Simulation summary

According to LDA, the neutral Br(I) defect in LaIBr (P-6m2, no. 187) (24 atoms per supercell, pure elements as reference) (remark: doubtful: it includes the strain energy of another functional's geometry) has a formation enthalpy of -0.41 eV. At the PBEsol level, a neutral Cs vacancy (site 2 of 2) in Cs2ZrBr3I3 (R3m) (36-atom cell, from the pure elements) (remark: doubtful) shows a formation enthalpy of 4.18 eV. According to MACE-MPA-0 (machine-learned potential), the neutral V(O) defect (site 4 of 4) in BaPbZr2O6 (Amm2, no. 38) (30 atoms per supercell, pure elements as reference) has a formation enthalpy of 5.12 eV. At the PBEsol level, the neutral V(As) defect in In4Sb3As (P-43m, no. 215) (32 atoms per supercell, pure elements as reference) (remark: doubtful) shows a formation enthalpy of 2.54 eV. According to PET-OMat-S (machine-learned potential), the neutral V(Al) defect (4-fold site) in sillimanite (Al2SiO5) (32 atoms per supercell, pure elements as reference) has a formation enthalpy of 12.43 eV. According to PET-OMat-S (machine-learned potential), a neutral Ge-on-Ti antisite (site 2 of 2) in Ti2SiGe (Pmmm) (32-atom cell, from the pure elements) has a formation enthalpy of 1.57 eV. According to PBE, the neutral F(i) defect in Bi2FeAlO6 (R3, no. 146) (30 atoms per supercell, pure elements as reference) has a formation enthalpy of 0.23 eV. According to PBEsol, the neutral Ga(Al) defect (site 1 of 2) in Ga2AlAs3 (P1, no. 1) (24 atoms per supercell, pure elements as reference) has a formation enthalpy of 0.25 eV. At the PBEsol level, the neutral V(Ru) defect in 6H-perovskite Ba3CaRu2O9 (30 atoms per supercell, pure elements as reference) (remark: doubtful: the cell isn't fully relaxed) shows a formation enthalpy of 7.72 eV. At the MACE-MPA-0 (machine-learned potential) level, the neutral V(C) defect (site 2 of 5) in Ge2Si3C5 (R3m, no. 160) (40 atoms per supercell, pure elements as reference) shows a formation enthalpy of 2.10 eV. At the PBEsol level, the neutral Sn(i) defect in Li3Ag3Sn2 (Pmm2, no. 25) (biaxial ε_∥ = -1%, (001) plane in the ordered lattice's basis, cell size 32 atoms, μ_i at pure-element values) shows a formation enthalpy of 1.65 eV. According to PET-OMat-S (machine-learned potential), the neutral V(Zr) defect in Zr3CN (R3c, no. 161) (30 atoms per supercell, pure elements as reference) has a formation enthalpy of 4.25 eV. At the r2SCAN+rVV10 level, the neutral Ga(In) defect in InGaS3 (R3c, no. 161) (40 atoms per supercell, pure elements as reference) shows a formation enthalpy of 0.33 eV. According to PET-OMat-S (machine-learned potential), the neutral V(Cu) defect in KCuH3 (I4/mcm, no. 140) (30 atoms per supercell, pure elements as reference) has a formation enthalpy of 0.56 eV. At the PET-MAD-S 1.6 (machine-learned potential) level, the neutral S(Se) defect (site 1 of 2) in a sheet of Hf3S4Se2 (27 atoms per supercell, pure elements as reference) shows a formation enthalpy of -0.45 eV. At the PET-OMat-S+D3(BJ) (machine-learned potential) level, a neutral Sn-on-Mg antisite (site 1 of 2) in Mg2SnSiN4 (I-4) (32-atom cell, from the pure elements) shows a formation enthalpy of 4.28 eV.